{"formula": "C2S (Ca₂SiO₄)", "sg": "No. 15", "case": "(001) surface plane, slab thickness = 11.9 Å", "xc": "HSE06 hybrid DFT", "computed direct gap E_g,dir [eV]": 5.537}
{"formula": "Al4Te4BrClI2", "sg": "P1", "xc": "HSE06+D3", "mean atomic volume [Å^3/atom]": 37.1}
{"formula": "Mg₂ZnBN₃", "sg": "No. 139", "xc": "DFT (PBEsol)", "spectral reflectance at 589 nm [%]": 18.55, "refractive index at a wavelength of 589 nm": 2.506, "optical extinction coefficient at a wavelength of 589 nm": 0.122, "refractive index at a wavelength of 193 nm": 2.361, "optical extinction coefficient at a wavelength of 193 nm": 0.931}
{"formula": "bcc gold", "case": "substitutional Ni impurity, 3.12% Ni substitution", "xc": "HSE06 hybrid DFT", "density of states within about 0.4 eV of the Fermi energy [states/eV per atom]": 0.252}